4H-carborundum, vacancy–silicon defect pair (V_{C}–Si_{C}), on two quasi-cubic C lattice sites, total spin moment 0 μB in the +2 charge state and 1 μB in the +1 charge state / HSE06 (remark: such values missed their lab check) / relaxation energy (charge +2, from the geometry of charge +1) 0.56 eV / Huang Rhys factor (charge +2, from the geometry of charge +1) 14 / effective phonon energy (charge +2, along the +2/+1 configuration coordinate) 34 meV / relaxation energy (charge +1, from the geometry of charge +2) 0.53 eV / Huang Rhys factor (charge +1, from the geometry of charge +2) 14 / effective phonon energy (charge +1, along the +2/+1 configuration coordinate) 35 meV
sapphire (aluminum oxide), Bi atom occupying an Al lattice site, net spin 0 μB at charge 0 and 1 μB at charge -1 / r2SCAN (remark: from an extrapolated curve; such values missed their lab check) / relaxation energy (charge -1, from the geometry of charge 0) 1.50 eV / Huang Rhys factor (charge -1, from the geometry of charge 0) 45
diamond cubic elemental silicon in Fd-3m, sulfur–sulfur defect pair (S_{Si}–S_{Si}), spin state with total moment 0 μB for defect charge +2 and 1 μB for defect charge +1 / DD-r2SCAN (remark: such values missed their lab check) / relaxation energy (charge +2, from the geometry of charge +1) 0.02 eV / Huang Rhys factor (charge +2, from the geometry of charge +1) 0.96 / effective phonon energy (charge +2, along the +2/+1 configuration coordinate) 25 meV / relaxation energy (charge +1, from the geometry of charge +2) 0.02 eV / Huang Rhys factor (charge +1, from the geometry of charge +2) 0.94 / effective phonon energy (charge +1, along the +2/+1 configuration coordinate) 24 meV
m-hafnium(IV) oxide, fluorine–calcium defect pair (F_{i}–Ca_{Hf}), net magnetization 1 μB (q = -2), 0 μB (q = -3), metastable geometry for q = -2 / r2SCAN (remark: one charge is never the lowest (negative U); from an extrapolated curve; such values missed their lab check) / relaxation energy (charge -2, from the geometry of charge -3) 1.32 eV / Huang Rhys factor (charge -2, from the geometry of charge -3) 40